1. Sc3ZrAl2Si4 (Amm2): DFT (PBE) density 3.75 g/cm³, energy above competing phases 29 meV/atom, cohesive energy 5.06 eV/atom, states at Fermi level 0.46 per eV per atom
2. silver tungsten bromide Ag2WBr6 (C2/m): r2SCAN+rVV10 density 5.92 g/cm³, energy above competing phases 99 meV/atom, cohesive energy 3.03 eV/atom, states at Fermi level 0.40 per eV per atom
3. NiMn2F6 (R3): r2SCAN+U density 3.93 g/cm³
4. CaEu2(BO3)2 (R-3m): r2SCAN meta-GGA density 5.43 g/cm³, energy above competing phases 41 meV/atom, cohesive energy 6.30 eV/atom